AlGa2P3 in Cc by GFN1-xTB (tight binding) => mean atomic volume 22.1 Å³ per atom
Zn2PCl in P3m1 by PBE+D3(BJ) => formation enthalpy -0.43 eV/atom
PtTe2, two-dimensional crystal by PBE+SOC => computed minimum vertical band gap 0.856 eV
Pb3Mg3Sb2WO14 in P321 by DFT (PBE) => average electron effective mass 1.01 m_0
MgHgS2 in R3m by revPBE+D3(BJ) => average electron effective mass 0.13 m_0
CaFe2Al2O7 in R-3c by PBE+U => maximum spin magnetic moment on a single atom 4.210 μB
delafossite AgInO2 by r2SCAN meta-GGA => bulk modulus 127 GPa
Pd3Co3Sn2 in R-3m by DFT (PBE) => computed band gap Eg 0.00 eV
TaMo2ReS8 in P2/m, 3 GPa by rev-vdW-DF2 => mean atomic volume 16.9 Å³ per atom
MgZrBi2 in R-3m, ε_[0001] = +0.5%, uniaxial by MACE-MPA-0 (machine-learned potential) => mean atomic volume 27.5 Å³ per atom
In2Al3As3Sb2 in P1, lattice fixed to that of Ga2Al3As3Sb2 by DFT (PBEsol) => mean NN distance 2.488 angstrom, mean distance d_avg of the 4 nearest atoms from the In site 2.635 angstrom
CoNi4Cu5 in P-6m2, +3% isotropic strain within the (0001) plane by DFT (PBEsol) => mean atomic volume 11.3 Å³ per atom